Computed values

With DFT-PBEsol, we obtain for bromine on the chlorine site (Br_Cl) (site 2 of 2) in Mg4AsCl5 in P31m (substituted fraction x = 1/15) a lattice constant a of 7.534 Å, a lattice constant c of 5.137 Å, a mean distance from the doped site to its 3 nearest neighbours of 2.603 Å and a change in volume per atom of 1.449 %.